{"compound": "Ga5AlAs6", "space_group": "R3", "system": "(0001) biaxial strain, ε = +1.2%", "method": "DFT (r2SCAN)", "energy relative to the unstrained cell [meV/atom]": 3.518, "mean in-plane stress, positive in tension [GPa]": 2.017}